Crystal & System & Functional & Remark & Cumulative average reaction energy up to this coverage, starting from zero [eV] \\
\hline
Cl-passivated Si(111) (one Cl per top Si atom) in which 0.9 Cl/nm² have been swapped for F & reaction Cl(surface) + HF(g) → F(surface) + HCl(g), 1.15 nm² supercell & rev-vdW-DF2//r2SCAN+rVV10 & r2SCAN+rVV10 missed its lab check on metals & -0.14 \\
initially bare Al(111), after adsorbing 3.6 S per nm² & reaction H2S(g) → S(surface) + H2(g), 0.83 nm² cell & RPBE//r2SCAN+rVV10 & r2SCAN+rVV10 missed its lab check & -1.43 \\